Cr substituting for Ge in Mn2CoGe [F-43m] (1 in 8) was studied in PBEsol (remark: doubtful), where its average DOS within approximately ±0.4 eV of the Fermi level equals 0.769 states/eV per atom, its spin polarization P close to the Fermi level equals 54.17 %, its total spin magnetic moment of the cell equals 25.98 μB and its largest local magnetic moment (spin contribution) equals 3.120 μB. Within r2SCAN, a Co-on-Ni substitution (Co_Ni) (site 1 of 3) in hexagonal Ni7Ge [P-6m2, no. 187] (x_Co = 7.14%) is found to have an average DOS within approximately ±0.4 eV of the Fermi level of 1.025 states/eV per atom, a spin polarization P close to the Fermi level of -62.11 %, a total spin magnetic moment of the cell of 9.092 μB and a largest local magnetic moment (spin contribution) of 2.118 μB. monoclinic Mg2FeCu7In2 [Pm, no. 6] (well-separated dopants) was studied in r²SCAN+rVV10 (remark: doubtful: it includes the strain energy of another functional's geometry), where its pair binding energy (negative = bound) equals 0.069 eV. Within r²SCAN+SOC, a neutral Ti-on-Nb antisite (Ti_Nb) in tetragonal Ti4NbN4 [I4/m, no. 87] (36 atoms per supercell, pure elements as reference) (remark: doubtful: it includes the strain energy of another functional's geometry) is found to have an E_form of -0.9 eV. Within TPSS, orthorhombic Ga4Al2P4SbAs [Cmmm, no. 65] is found to have an average DOS within approximately ±0.4 eV of the Fermi level of 0.440 states/eV per atom. A neutral Ni vacancy (V_Ni) in hexagonal Hf3Rh3Ni2B [P-62m, no. 189] (27 atoms per supercell, pure elements as reference) was studied in PET-OMat-S (machine-learned potential), where its E_form equals 1.4 eV. Within LDA, the (100) surface of RbO2F2 [C2/m] (13.3 Å film) is found to have an electron work function of 6.2 eV. tetragonal NpOSe [P4/nmm, no. 129] was studied in r²SCAN+SOC, where its largest local magnetic moment (spin contribution) equals 3.017 μB and its maximum magnitude of the site-projected orbital moment equals 2.445 μB. Within r²SCAN+rVV10, the (110) surface of VNi2Zn [P4/mmm] (9.0 Å film) is found to have an electron work function of 4.6 eV. Within r2SCAN, a Se-on-Sb substitution (Se_Sb) (site 2 of 2) in monoclinic GaAlPSb [Pm, no. 6] (substitution level 1/8) is found to have a unit cell dimension a of 5.736 Å, a lattice constant b of 4.120 Å, a cell length c of 8.184 Å, an average of the 4 shortest interatomic distances from the doping site of 2.590 Å and a relative change in mean atomic volume of -0.945 %. Within r2SCAN, tetragonal tin(II) oxide is found to have an average DOS within approximately ±0.4 eV of the Fermi level of 0.035 states/eV per atom. Within PBEsol, a monoclinic Pb3SnSSe3(010) slab [Cm, no. 8] (6.4 Å thick layer) is found to have an electron affinity χ of 4.0 eV. The (110) surface of ScZrRuIr [F-43m] (9.1 Å film) was studied in r2SCAN, where its surface energy γ equals 2.2 J/m². Mg2Hg4SeS5 [P1] was studied in r2SCAN, where its average volume per atom equals 25 Å^3/atom. Within MVS, a (110) film of TiPd2Sn (about 9 Å thick, with Fe for the outermost Pd) (remark: doubtful) is found to have a magnetization M of 0.4 Bohr magnetons per atom. a rhombohedral Ti8Ta6Al(10-11) slab [R-3, no. 148] (11.8 Å thick layer) was studied in PBEsol, where its average DOS within approximately ±0.2 eV of the Fermi level equals 1.222 states/eV per atom.